DFT results

Compound & Symmetry & Case & Functional & Computed band-gap energy [eV] & measured \\
\hline
FeCo3Pt3 & Cm & on the lattice of FeCo3Ni3 & HISS & 0.00 & - \\
orthorhombic Cu2GeSe3 & Imm2 & +2.25% uniaxial strain along [010], other dimensions held & GGA-PBEsol & 0.00 & unstrained Cu2GeSe3 (Imm2): band gap = 0.78 eV (direct) \\